| compound | system | method | remark | ΔE_ads relative to the clean surface (positive = weaker adsorption) [eV] |
|---|---|---|---|---|
| Ru(C6H6)(tmm) adsorbed on Ru(0001) precovered with 12.6 O per nm² | 1.59 nm² cell, tmm: trimethylenemethane | r2SCAN+rVV10//rev-vdW-DF2 | the same calculation in rev-vdW-DF2 missed its lab check on clean surfaces; includes a transfer of charge that depends on the cell, and is probably overstated; it binds differently on the clean surface | 0.85 |
| MoCl5 adsorbed on Mo(110) precovered with 23.2 B per nm² | 1.12 nm² cell | RPBE//rev-vdW-DF2 | the same calculation in rev-vdW-DF2 missed its lab check on clean surfaces; an adsorbed state may be short-lived; it may split as it lands; it binds differently on the clean surface | 3.77 |